Computed values

According to r2SCAN meta-GGA, a neutral Mg monovacancy (V(Mg)) (site 4 of 4) in Mg₃Y₂ (No. 123) (supercell of 40 atoms, under yttrium-rich conditions) has a defect formation energy of 1.54 eV.
At the HSE06 hybrid DFT level, a neutral Sc-on-Sr antisite in SrScCuSeTe2 (Cmcm) (36-atom cell, from the pure elements) (remark: doubtful: it includes the strain energy of another functional's geometry) shows a defect formation energy of 2.28 eV.
At the optB86b-vdW level, a neutral Ga vacancy (6-fold site) in Mg2Ga3AlO8 (C2/m) (28-atom cell) shows a theoretical widest gap near the Fermi level of 2.921 eV and a theoretical gap between filled and empty levels of 0.000 eV.
According to HISS, the (112̄0) surface plane of F₆NiSr (No. 166) (3.6 Å thin film) has a theoretical smallest direct gap of 5.264 eV.
According to GGA-PBEsol, SnV₇ (No. 139) has a density of states within about 0.2 eV of the Fermi level of 1.304 states/eV per atom, a shear modulus (Hill average) of 57.67 GPa, a Young's modulus (Hill average) of 156.7 GPa, an elastic constant C11 of 258.8 GPa, an elastic constant C12 of 142.9 GPa and an elastic constant C13 of 146.8 GPa.
According to HSE06 hybrid DFT, Ga-site Ge (Ge(Ga)) in GaKPo₂ (No. 140) (sublattice concentration 1/8) (remark: doubtful) has a substitution energy of 1.10 eV.
According to GGA-PBEsol, Ba₂BiCa₂SSb (No. 107) has a shear modulus (Hill average) of 23.91 GPa, a Young's modulus (Hill average) of 58.94 GPa, an elastic constant C11 of 88.23 GPa, an elastic constant C12 of 13.78 GPa and an elastic constant C13 of 11.96 GPa.
At the HSE06 hybrid DFT level, the (001) surface plane of C₄Sc₂Zr₃ (No. 12) (14.1 Å thin film) (remark: doubtful: it includes the strain energy of another functional's geometry) shows a surface energy of 1.50 J/m2.
At the N12 level, a free-standing 2D crystal of PbTe₂Zn (No. 160) (layer count 2) (remark: doubtful) shows an electron affinity of 4.08 eV.
At the r2SCAN+SOC level, a neutral Y monovacancy (V(Y)) (13-fold site) in CSe₃Te₄Y₈ (No. 166) (32-atom simulation cell, with respect to the elemental phases) (remark: doubtful: it includes the strain energy of another functional's geometry) shows a defect formation energy of 1.67 eV.
According to r2SCAN meta-GGA, the (11-20) surface of MnFe2Ni (P-6m2) (6.1 Å film) (remark: doubtful) has a work function of 3.87 eV.
According to GGA-PBEsol, CsLaTe2 (R3m) has a mean electron mass of 0.61 m_e.
At the HISS level, the (110) surface plane of NaCl-type HRu (9.8 Å thin film) shows a density of states within about 0.2 eV of the Fermi level of 0.465 states/eV per atom.
According to GGA-PBEsol, BCr₅Si₃ (No. 193) has a density of states within about 0.4 eV of the Fermi level of 0.992 states/eV per atom, a spin polarisation near the Fermi level of -1.80 % and a largest spin moment on one atom of 0.358 μB.
At the r2SCAN meta-GGA level, Ga-site Pb (Pb(Ga)) (next to 1 As and 3 P) in As₃Ga₆P₂Sb (No. 6) (sublattice concentration 1/12) shows a substitution energy of 1.77 eV.
According to r2SCAN meta-GGA, the (100) surface plane of MgNaSb (No. 129) (11.5 Å thin film) has a theoretical band gap of 1.33 eV.
At the PBEsol+SOC level, PrFeSi (P4/nmm) shows a density of states within about 0.2 eV of the Fermi level of 2.357 states/eV per atom, a largest spin moment on one atom of 1.818 μB and a largest orbital moment on one atom, in size of 1.194 μB.
According to vdW-DF2, Rh4CuZnGa2 (P4/mmm) has a density of states within about 0.4 eV of the Fermi level of 0.611 states/eV per atom.
According to PBE0, a neutral O monovacancy (V(O)) (site 1 of 3) in As₂BaGeO₈ (No. 12) (calculated in a cell of 36 atoms) has a theoretical widest gap near the Fermi level of 4.621 eV and a theoretical gap between filled and empty levels of 4.621 eV.
According to AM05+SOC, Al-site Si (Si(Al)) (14-fold site) in Al₂Fe (No. 227) (sublattice concentration 1/16) has a density of states within about 0.4 eV of the Fermi level of 0.656 states/eV per atom, a net spin moment of the cell of 0.011 μB and a largest spin moment on one atom of 0.030 μB.
At the r2SCAN meta-GGA level, MnNi₅Zn₆ (No. 71) shows a lowest optical phonon at the zone centre (negative if imaginary) of 103.6 cm⁻¹.
According to rev-vdW-DF2, a (100) film of La2Pd2Sn (about 12 Å thick (on the ordered crystal's own axes)) has a density of states within about 0.2 eV of the Fermi level of 0.545 states/eV per atom.
According to HSE06 hybrid DFT, the (110) surface plane of F₈Zn₂Zr (No. 12) (11.2 Å thin film) has an electron affinity of 3.33 eV.
According to EAM (force field), Fe4Ni (R-3m) has a volume of 11.4 Å³/atom.